First-principles data

crystal & symmetry & system & theory & remark & result \\
\hline
Zr$_4$TiIn$_3$ & I4/mmm & (100) surface plane, 10.8 Å film & vdW-DF3-opt2 & - & work function 4.0 eV \\
Cs$_3$TeO$_4$F & P$\bar{4}$3m & - & DD-RSH-CAM & - & theoretical widest gap near the Fermi level 8.218 eV; theoretical gap between filled and empty levels 8.218 eV \\
HBiSe$_2$O$_6$ & Cc & 2D form, 1 layer & rVV10 & - & cleavage energy 0.4 J/m² \\
HfZrNbS$_6$ & P312 & 2D form, 2 layers & vdW-DF3-opt2 & - & work function 5.6 eV \\
Th$_4$N$_2$Bi$_2$SO & C222 & - & MACE-MPA-0 (machine-learned potential) & - & transverse speed of sound in a polycrystal 1.488 km/s; elastic Debye temperature 175.0 K \\
HfRhPtAl & I$\bar{4}$m2 & Si$_{Al}$, 1 in 8 & HSE06 & - & density of states within about 0.4 eV of the Fermi level 0.282 states/eV per atom \\
SrRhZnIn & R3m & - & r2SCAN & - & density of states within about 0.4 eV of the Fermi level 0.511 states/eV per atom \\
InGaNSb & Pmn2$_1$ & - & r2SCAN & - & density of states within about 0.2 eV of the Fermi level 0.146 states/eV per atom \\
ordered Mg$_{0.25}$Cd$_{0.75}$Se & P3m1 & neutral V$_{Mg}$, 32-atom cell & mBEEF & - & theoretical widest gap near the Fermi level 1.202 eV; theoretical gap between filled and empty levels 0.181 eV \\
Al$_2$S$_3$ & I4$_1$md & neutral Al$_{S}$ (2-fold site), 40-atom cell & TASK & - & net spin moment of the cell 0.997 μB; largest spin moment on one atom 0.211 μB \\
La3Ir4P4 & Immm & neutral N interstitial, 33-atom cell, from the pure elements & vdW-DF2 & doubtful: it includes the strain energy of another functional's geometry & defect formation energy 0.9 eV \\
CsCl-type YbIn & - & - & AM05+U & 4f levels left out & theoretical band gap 0.0 eV \\
Pr$_2$BiO$_2$ & I4/mmm & (101) surface plane, 7.6 Å film & PBEsol & - & density of states within about 0.2 eV of the Fermi level 2.546 states/eV per atom; largest spin moment on one atom 1.812 μB \\
Ca$_5$PdAg$_4$ & P4/mmm & (101) surface plane, 10.6 Å film & r2SCAN & - & work function 3.2 eV \\
Co$_6$PtNi$_2$Al$_3$ & P$\bar{1}$ & Pd$_{Ni}$, 1 in 4 & PBEsol & - & substitution energy 0.0 eV \\
Cd$_5$ZnTe$_6$ & I222 & - & vdW-DF3-opt1 & - & theoretical gap between filled and empty levels 0.101 eV \\
Nb5Mo4Co & P4/mmm & (110) surface, 6.8 Å film & PBEsol & - & work function 4.7 eV \\
LaIr$_2$PdAl$_4$ & R$\bar{3}$m & (10$\bar{1}$0) surface plane, 3.7 Å film & r²SCAN+SOC & doubtful & density of states within about 0.2 eV of the Fermi level 0.534 states/eV per atom \\
LaAu$_2$Zn$_2$ & I4/mmm & (100) surface plane, 8.2 Å film & WC & doubtful: it includes the strain energy of another functional's geometry & surface energy 1.4 J/m² \\
orthorhombic Sb$_2$S$_3$ & - & - & LDA & - & hole mass (harmonic mean over directions) 0.705 m_e \\
Na$_2$TaVSe$_4$ & P$\bar{6}$m2 & (11$\bar{2}$0) surface plane, 8.6 Å film & r2SCAN & - & surface energy 0.7 J/m² \\
Mg$_4$Cd$_4$S$_2$AsTe$_5$ & C2 & far pair & BEEF-vdW & doubtful: the moment doesn't fit the electron count, so bands are partly filled on this k-mesh & net spin moment of the cell 1.893 μB; largest spin moment on one atom 0.275 μB \\
RbKAuSb & Ama2 & - & PBE0 & - & theoretical widest gap near the Fermi level 2.325 eV; theoretical gap between filled and empty levels 2.325 eV \\
V$_3$P & I$\bar{4}$ & neutral H$_{i}$, 32-atom cell, from the pure elements & PBEsol & - & defect formation energy -0.3 eV \\
HfZrCS & R3m & (11-20) surface, 10.1 Å film & HISS & - & density of states within about 0.2 eV of the Fermi level 0.232 states/eV per atom \\
BaZn2Sb2 & P4/nmm & (100) surface, 7.6 Å film & HSE06 & - & work function 3.7 eV \\
ScHCl & R$\bar{3}$m & neutral V$_{H}$, 24-atom cell & r²SCAN+D3(BJ) & - & density of states within about 0.4 eV of the Fermi level 0.111 states/eV per atom \\
LaNb$_2$Al$_4$ & I4/mmm & (100) surface plane, 3.5 Å film & HSE03 & doubtful: it includes the strain energy of another functional's geometry & surface energy 1.8 J/m² \\
Fe2B3 & P63/mmc & Ni substituting for Fe, 6.25% Ni & HISS & - & density of states within about 0.4 eV of the Fermi level 0.164 states/eV per atom \\
Sc$_3$Pt$_3$CuGe$_2$ & P$\bar{6}$2m & (10$\bar{1}$0) surface plane, 11.4 Å film & r2SCAN & - & work function 4.0 eV \\
RuPdAs & F$\bar{4}$3m & (110) surface plane, 10.1 Å film & HSEsol+SOC & - & theoretical band gap 0.0 eV \\
CSi$_3$ & Pmmn & - & HSE12s & - & theoretical band gap 0.0 eV \\